Computed values

formula & case & functional & remark & centre-to-ligand Rh–N distance [Å] & angle between two Rh–N bonds [degrees] \\
\hline
gaseous Rh(NH2)2⁻ & triplet, anion of: diamidorhodium & ωB97X-D3(BJ) & a ground state's spin is unsure & 2.002 & 180 \\